Computed values

Ag6AsPS6 (R3, #146) was studied in HSE06 (remark: doubtful: it includes the strain energy of another functional's geometry), where its excess enthalpy over a mechanical mixture of R3c Ag3AsS3 and R3c Ag3PS3 equals 0.607 meV atom⁻¹.